DFT results

With PBE, we obtain for orthorhombic Mg5ZnO6 in Cmmm a directional harmonic mean hole mass ⟨1/mh*⟩⁻¹ of 0.852 m_0, a G_Hill of 108.2 GPa, a polycrystalline Young's modulus (Hill) of 263.2 GPa, an isotropic Poisson ratio (VRH) of 0.216 and a longitudinal acoustic velocity (polycrystalline average) of 8.599 km/s.

Calculations on K3TaNb2O9 in Cmmm with PBEsol (remark: doubtful) yield a directional harmonic mean hole mass ⟨1/mh*⟩⁻¹ of 1.450 m_0.

Calculations on tetragonal SrSnBr4 in P4/nmm with LDA yield a directional harmonic mean hole mass ⟨1/mh*⟩⁻¹ of 0.958 m_0.

Calculations on trigonal MgCdHgSe3 in P3m1 (-1.6% biaxial strain in the (11-20) plane) with PBEsol+D3(BJ) yield a directional harmonic mean hole mass ⟨1/mh*⟩⁻¹ of 0.141 m_0.